crystal & symmetry & case & functional & result \\
\hline
NbMoCu3Al3 & Pmm2 & -1.2% uniaxial strain along [001] & r²SCAN & density of electronic states g(E) within roughly 0.2 eV on either side of the Fermi level 0.534 states/eV per atom; strain energy 0.765 meV per atom; axial stress under uniaxial loading (tensile positive) -1.207 GPa \\
monoclinic Co$_2$Ag$_3$Al$_2$ & C2/m & -0.8% biaxial strain in the (001) plane & r²SCAN & density of electronic states g(E) within roughly 0.2 eV on either side of the Fermi level 0.539 states/eV per atom; strain energy 0.627 meV per atom; direction-averaged in-plane stress σ$_{ip}$ (positive for tension) -0.892 GPa \\